cubic KRu2S6 [Fd-3m], at a pressure of 8 GPa by optB88-vdW -> computed E_gap 0.00 eV
monoclinic Co2GeSi [P21], -0.75% uniaxial deformation along [100] by mBJ -> computed E_gap 0.00 eV
rhombohedral BeMg3Hg3Se7 [R3m], at the lattice parameters of BeMg3Hg3S7 by PBEsol+D3(BJ) -> computed E_gap 0.52 eV
trigonal Bi2Sb4Te9 [P-3m1], -4.5% (0001) biaxial strain, out-of-plane dimension fixed by r2SCAN+D3(BJ) -> computed E_gap 0.00 eV
tetragonal In5P3Sb2 [I-4m2] by HSE06 hybrid DFT -> computed E_gap 0.54 eV
rhombohedral YInGa2O6 [R3], at the lattice parameters of ScInGa2O6 by GGA-PBE -> computed E_gap 2.71 eV
V2WMoS8 [P-6m2] by GGA-PBE -> computed E_gap 0.00 eV
hexagonal La2O3 [P-3m1] by WC -> computed E_gap 3.77 eV [observed: band gap 5.4 eV]